Q: What does DFT (r2SCAN) give for Zr4MoZn3 (No. 123) (face: (1 1 0))?
A: The E_surf of the energetically most favourable (110) termination is 1.77 J m-2 and the work function of the most stable (110) termination is 4.08 eV.